Simulation summary

We ran r²SCAN ΔSCF on r²SCAN+rVV10 geometries on a surface Ru atom (bonded to 9 Ru, and to O and C of the adsorbate; 1.2 Å below the adsorbate-free surface's top heavy atom; one of 3 alike) beside intact adsorbed tricarbonyl(1,3-cyclohexadiene)ruthenium on (0001) face of ruthenium with 25% of its hcp hollows filled by oxygen in a 2×2 superstructure (adsorbate coverage of 0.99 per nm²) (remark: its lab check passed, but had no case like this) and found that its BE(Ru 3d5/2) relative to the Fermi edge with single-line experimental calibration is 279.83 eV, its XPS chemical shift of Ru 3d5/2 from the substrate component is -0.17 eV, its initial-state contribution to the substrate-referenced ruthenium 3d5/2 binding-energy shift is -0.15 eV and its relaxation contribution to the Ru 3d5/2 chemical shift with respect to the substrate peak is -0.02 eV.
We ran RPBE ΔSCF on r²SCAN+rVV10 geometries on a surface Ru atom (bonded to 6 Al and 4 Ru, and to C and Pt of the adsorbate; 0.2 Å above the adsorbate-free surface's top heavy atom) beside reacted Pt(MeCp)Me3 (split into C8H12Pt (on Al and Ru), CH3 (on Al and Ru) and H (on Ru)) on clean RuAl(110) (adsorbate coverage of 1.00 per nm²) (remark: its lab check passed, but had no case like this; its calibration, in a metal, may not carry over; other products may be lower) and found that its BE(Ru 3d5/2) relative to the Fermi edge with single-line experimental calibration is 279.01 eV.